First-principles data

formula, symmetry, case, theory, remark, ΔE_f [eV/atom]
ordered InAs₀.₅Sb₀.₅, P4mm, space group Pmm2 prior to optimization, TPSS, doubtful: it includes the strain energy of another functional's geometry, 0.01